Computed values

We ran DFT (r2SCAN) on monoclinic LaNiZn11 (space group C2/m, #12) and found that its Drude plasma energy ħΩ_p is 4.58 eV, its vF,rms is 5.94 ×10⁵ m/s, its resistivity–mean free path product (ρλ) is 15.3 ×10⁻¹⁶ Ω m², its smallest principal plasma frequency is 4.04 eV, its maximum Drude plasma frequency is 5.28 eV and its resistivity–mean free path product along the best axis is 12.9 ×10⁻¹⁶ Ω m². When tetragonal LaNiRhSnAs (space group P4/nmm, #129) is calculated with DFT (r2SCAN), the Drude plasma energy ħΩ_p is 3.32 eV, the vF,rms is 3.25 ×10⁵ m/s, the resistivity–mean free path product (ρλ) is 17.0 ×10⁻¹⁶ Ω m², the smallest principal plasma frequency is 2.57 eV, the maximum Drude plasma frequency is 3.64 eV and the resistivity–mean free path product along the best axis is 14.6 ×10⁻¹⁶ Ω m². We ran DFT (r2SCAN) on orthorhombic Fe6IrPt5 (space group Immm, #71) and found that its Drude plasma energy ħΩ_p is 3.37 eV, its vF,rms is 4.10 ×10⁵ m/s, its resistivity–mean free path product (ρλ) is 18.9 ×10⁻¹⁶ Ω m², its smallest principal plasma frequency is 2.68 eV, its maximum Drude plasma frequency is 4.37 eV and its resistivity–mean free path product along the best axis is 11.2 ×10⁻¹⁶ Ω m². We ran r2SCAN+rVV10 on V2MoS6 (space group C2/m) and found that its Drude plasma energy ħΩ_p is 1.14 eV, its vF,rms is 1.81 ×10⁵ m/s, its resistivity–mean free path product (ρλ) is 76.6 ×10⁻¹⁶ Ω m², its smallest principal plasma frequency is 0.57 eV, its maximum Drude plasma frequency is 1.64 eV and its resistivity–mean free path product along the best axis is 40.1 ×10⁻¹⁶ Ω m². We ran DFT (r2SCAN) on orthorhombic Pd13Au3 (space group Amm2, #38) and found that its Drude plasma energy ħΩ_p is 4.79 eV, its vF,rms is 3.23 ×10⁵ m/s, its resistivity–mean free path product (ρλ) is 9.31 ×10⁻¹⁶ Ω m², its smallest principal plasma frequency is 4.56 eV, its maximum Drude plasma frequency is 4.99 eV and its resistivity–mean free path product along the best axis is 8.61 ×10⁻¹⁶ Ω m². We ran DFT (r2SCAN) on tetragonal FeCo2Rh9 (space group P4/mmm, #123) and found that its Drude plasma energy ħΩ_p is 6.00 eV, its vF,rms is 4.60 ×10⁵ m/s, its resistivity–mean free path product (ρλ) is 7.16 ×10⁻¹⁶ Ω m², its smallest principal plasma frequency is 5.74 eV, its maximum Drude plasma frequency is 6.13 eV and its resistivity–mean free path product along the best axis is 6.80 ×10⁻¹⁶ Ω m². We ran DFT (r2SCAN) on tetragonal YIrSi (space group P4/nmm, #129) and found that its Drude plasma energy ħΩ_p is 3.08 eV, its vF,rms is 4.31 ×10⁵ m/s, its resistivity–mean free path product (ρλ) is 23.4 ×10⁻¹⁶ Ω m², its smallest principal plasma frequency is 2.88 eV, its maximum Drude plasma frequency is 3.17 eV and its resistivity–mean free path product along the best axis is 21.4 ×10⁻¹⁶ Ω m². When orthorhombic La2Ni4Al5 (space group Fmmm, #69) is calculated with DFT (r2SCAN), the Drude plasma energy ħΩ_p is 3.35 eV, the vF,rms is 4.04 ×10⁵ m/s, the resistivity–mean free path product (ρλ) is 18.7 ×10⁻¹⁶ Ω m², the smallest principal plasma frequency is 2.91 eV, the maximum Drude plasma frequency is 3.69 eV and the resistivity–mean free path product along the best axis is 16.5 ×10⁻¹⁶ Ω m². We ran DFT (r2SCAN) on monoclinic Rb2K(CO3)2 (space group C2/m, #12) and found that its Drude plasma energy ħΩ_p is 0.52 eV, its vF,rms is 0.43 ×10⁵ m/s, its resistivity–mean free path product (ρλ) is 83.6 ×10⁻¹⁶ Ω m², its smallest principal plasma frequency is 0.15 eV, its maximum Drude plasma frequency is 0.72 eV and its resistivity–mean free path product along the best axis is 44.7 ×10⁻¹⁶ Ω m². We ran r2SCAN+rVV10 on monoclinic NiMnTe2 (space group P2_1/c, #14) and found that its Drude plasma energy ħΩ_p is 1.90 eV, its vF,rms is 2.74 ×10⁵ m/s, its resistivity–mean free path product (ρλ) is 39.6 ×10⁻¹⁶ Ω m², its smallest principal plasma frequency is 1.41 eV, its maximum Drude plasma frequency is 2.23 eV and its resistivity–mean free path product along the best axis is 31.2 ×10⁻¹⁶ Ω m². We ran r2SCAN+rVV10 on monoclinic SnSe3 (space group P2_1/m, #11) and found that its Drude plasma energy ħΩ_p is 1.33 eV, its vF,rms is 3.63 ×10⁵ m/s, its resistivity–mean free path product (ρλ) is 119 ×10⁻¹⁶ Ω m², its smallest principal plasma frequency is 0.93 eV, its maximum Drude plasma frequency is 1.53 eV and its resistivity–mean free path product along the best axis is 87.7 ×10⁻¹⁶ Ω m². When cubic La2ZnSi (space group Fm-3m, #225) is calculated with DFT (r2SCAN), the Drude plasma energy ħΩ_p is 3.89 eV, the vF,rms is 5.27 ×10⁵ m/s and the resistivity–mean free path product (ρλ) is 19.3 ×10⁻¹⁶ Ω m². When hexagonal MnN (space group P6_3/mmc, #194) is calculated with DFT (r2SCAN), the Drude plasma energy ħΩ_p is 3.33 eV, the vF,rms is 3.21 ×10⁵ m/s, the resistivity–mean free path product (ρλ) is 15.0 ×10⁻¹⁶ Ω m², the smallest principal plasma frequency is 2.69 eV, the maximum Drude plasma frequency is 4.33 eV and the resistivity–mean free path product along the best axis is 8.92 ×10⁻¹⁶ Ω m². When Mg6In2Al (space group C2/c) is calculated with DFT (r2SCAN), the Drude plasma energy ħΩ_p is 6.22 eV, the vF,rms is 8.93 ×10⁵ m/s, the resistivity–mean free path product (ρλ) is 12.2 ×10⁻¹⁶ Ω m², the smallest principal plasma frequency is 5.95 eV, the maximum Drude plasma frequency is 6.45 eV and the resistivity–mean free path product along the best axis is 11.3 ×10⁻¹⁶ Ω m². We ran DFT (r2SCAN) on orthorhombic LaNi3Ir2 (space group Cmmm, #65) and found that its Drude plasma energy ħΩ_p is 3.94 eV, its vF,rms is 3.38 ×10⁵ m/s, its resistivity–mean free path product (ρλ) is 11.8 ×10⁻¹⁶ Ω m², its smallest principal plasma frequency is 3.54 eV, its maximum Drude plasma frequency is 4.41 eV and its resistivity–mean free path product along the best axis is 10.2 ×10⁻¹⁶ Ω m². We ran DFT (r2SCAN) on tetragonal TaNi4Zn3 (space group P4/mmm, #123) and found that its Drude plasma energy ħΩ_p is 5.13 eV, its vF,rms is 5.05 ×10⁵ m/s, its resistivity–mean free path product (ρλ) is 10.2 ×10⁻¹⁶ Ω m², its smallest principal plasma frequency is 5.03 eV, its maximum Drude plasma frequency is 5.32 eV and its resistivity–mean free path product along the best axis is 10.0 ×10⁻¹⁶ Ω m². We ran r2SCAN+rVV10 on monoclinic K2Ag2TeSe4 (space group C2/m, #12) and found that its Drude plasma energy ħΩ_p is 0.75 eV, its vF,rms is 2.34 ×10⁵ m/s, its resistivity–mean free path product (ρλ) is 241 ×10⁻¹⁶ Ω m², its smallest principal plasma frequency is 0.21 eV, its maximum Drude plasma frequency is 1.14 eV and its resistivity–mean free path product along the best axis is 109 ×10⁻¹⁶ Ω m². When YNiPdIn (space group F-43m) is calculated with DFT (r2SCAN), the Drude plasma energy ħΩ_p is 5.49 eV, the vF,rms is 6.14 ×10⁵ m/s and the resistivity–mean free path product (ρλ) is 10.3 ×10⁻¹⁶ Ω m². When SrMgZn17 (space group R3m) is calculated with DFT (r2SCAN), the Drude plasma energy ħΩ_p is 4.89 eV, the vF,rms is 7.06 ×10⁵ m/s, the resistivity–mean free path product (ρλ) is 15.5 ×10⁻¹⁶ Ω m², the smallest principal plasma frequency is 4.73 eV, the maximum Drude plasma frequency is 4.96 eV and the resistivity–mean free path product along the best axis is 15.3 ×10⁻¹⁶ Ω m². When monoclinic Rb3CdF6 (space group P2_1/c, #14) is calculated with DFT (r2SCAN), the Drude plasma energy ħΩ_p is 0.86 eV, the vF,rms is 0.78 ×10⁵ m/s, the resistivity–mean free path product (ρλ) is 54.4 ×10⁻¹⁶ Ω m², the smallest principal plasma frequency is 0.81 eV, the maximum Drude plasma frequency is 0.90 eV and the resistivity–mean free path product along the best axis is 50.7 ×10⁻¹⁶ Ω m². When hexagonal LaRh2Cu3 (space group P6/mmm, #191) is calculated with DFT (r2SCAN), the Drude plasma energy ħΩ_p is 3.07 eV, the vF,rms is 2.82 ×10⁵ m/s, the resistivity–mean free path product (ρλ) is 17.1 ×10⁻¹⁶ Ω m², the smallest principal plasma frequency is 2.95 eV, the maximum Drude plasma frequency is 3.31 eV and the resistivity–mean free path product along the best axis is 16.7 ×10⁻¹⁶ Ω m². When monoclinic CaAgSn3 (space group Cm, #8) is calculated with DFT (r2SCAN), the Drude plasma energy ħΩ_p is 5.04 eV, the vF,rms is 10.2 ×10⁵ m/s, the resistivity–mean free path product (ρλ) is 20.7 ×10⁻¹⁶ Ω m², the smallest principal plasma frequency is 2.07 eV, the maximum Drude plasma frequency is 7.32 eV and the resistivity–mean free path product along the best axis is 10.6 ×10⁻¹⁶ Ω m². We ran DFT (r2SCAN) on trigonal Zr2Pd4In3 (space group P-3m1, #164) and found that its Drude plasma energy ħΩ_p is 3.22 eV, its vF,rms is 3.94 ×10⁵ m/s, its resistivity–mean free path product (ρλ) is 20.5 ×10⁻¹⁶ Ω m², its smallest principal plasma frequency is 2.88 eV, its maximum Drude plasma frequency is 3.38 eV and its resistivity–mean free path product along the best axis is 19.0 ×10⁻¹⁶ Ω m². We ran DFT (r2SCAN) on orthorhombic Sr2MgIrGa2 (space group Ibam, #72) and found that its Drude plasma energy ħΩ_p is 2.52 eV, its vF,rms is 3.35 ×10⁵ m/s, its resistivity–mean free path product (ρλ) is 28.2 ×10⁻¹⁶ Ω m², its smallest principal plasma frequency is 2.34 eV, its maximum Drude plasma frequency is 2.74 eV and its resistivity–mean free path product along the best axis is 24.3 ×10⁻¹⁶ Ω m². When tetragonal Sr2Pd4CuP3 (space group P-4m2, #115) is calculated with DFT (r2SCAN), the Drude plasma energy ħΩ_p is 4.16 eV, the vF,rms is 4.95 ×10⁵ m/s, the resistivity–mean free path product (ρλ) is 14.8 ×10⁻¹⁶ Ω m², the smallest principal plasma frequency is 3.38 eV, the maximum Drude plasma frequency is 4.50 eV and the resistivity–mean free path product along the best axis is 12.5 ×10⁻¹⁶ Ω m². When monoclinic Ba2In2Sn (space group C2/m, #12) is calculated with DFT (r2SCAN), the Drude plasma energy ħΩ_p is 2.06 eV, the vF,rms is 4.03 ×10⁵ m/s, the resistivity–mean free path product (ρλ) is 48.6 ×10⁻¹⁶ Ω m², the smallest principal plasma frequency is 1.02 eV, the maximum Drude plasma frequency is 2.97 eV and the resistivity–mean free path product along the best axis is 23.3 ×10⁻¹⁶ Ω m². When Tl3Ce3TiS8 (space group R-3m) is calculated with r2SCAN+rVV10, the Drude plasma energy ħΩ_p is 0.41 eV, the vF,rms is 0.72 ×10⁵ m/s, the resistivity–mean free path product (ρλ) is 330 ×10⁻¹⁶ Ω m², the smallest principal plasma frequency is 0.29 eV, the maximum Drude plasma frequency is 0.46 eV and the resistivity–mean free path product along the best axis is 265 ×10⁻¹⁶ Ω m². When orthorhombic MgRhAuZn (space group Pmmm, #47) is calculated with DFT (r2SCAN), the Drude plasma energy ħΩ_p is 5.11 eV, the vF,rms is 8.14 ×10⁵ m/s, the resistivity–mean free path product (ρλ) is 15.9 ×10⁻¹⁶ Ω m², the smallest principal plasma frequency is 4.14 eV, the maximum Drude plasma frequency is 5.98 eV and the resistivity–mean free path product along the best axis is 10.9 ×10⁻¹⁶ Ω m². When rhombohedral Sr4Au2Zn (space group R-3m, #166) is calculated with DFT (r2SCAN), the Drude plasma energy ħΩ_p is 3.18 eV, the vF,rms is 3.73 ×10⁵ m/s, the resistivity–mean free path product (ρλ) is 20.1 ×10⁻¹⁶ Ω m², the smallest principal plasma frequency is 3.15 eV, the maximum Drude plasma frequency is 3.25 eV and the resistivity–mean free path product along the best axis is 19.1 ×10⁻¹⁶ Ω m². When Ba2ZnBi3 (space group Pmm2) is calculated with r2SCAN+rVV10, the Drude plasma energy ħΩ_p is 2.85 eV, the vF,rms is 4.63 ×10⁵ m/s, the resistivity–mean free path product (ρλ) is 30.5 ×10⁻¹⁶ Ω m², the smallest principal plasma frequency is 1.95 eV, the maximum Drude plasma frequency is 3.67 eV and the resistivity–mean free path product along the best axis is 21.4 ×10⁻¹⁶ Ω m². When orthorhombic CuInGa (space group Pmmm, #47) is calculated with DFT (r2SCAN), the Drude plasma energy ħΩ_p is 6.61 eV, the vF,rms is 10.5 ×10⁵ m/s, the resistivity–mean free path product (ρλ) is 12.3 ×10⁻¹⁶ Ω m², the smallest principal plasma frequency is 6.32 eV, the maximum Drude plasma frequency is 7.10 eV and the resistivity–mean free path product along the best axis is 11.3 ×10⁻¹⁶ Ω m². When orthorhombic Th3Ni4Si4 (space group Immm, #71) is calculated with DFT (r2SCAN), the Drude plasma energy ħΩ_p is 3.17 eV, the vF,rms is 3.29 ×10⁵ m/s, the resistivity–mean free path product (ρλ) is 18.0 ×10⁻¹⁶ Ω m², the smallest principal plasma frequency is 2.94 eV, the maximum Drude plasma frequency is 3.33 eV and the resistivity–mean free path product along the best axis is 15.9 ×10⁻¹⁶ Ω m².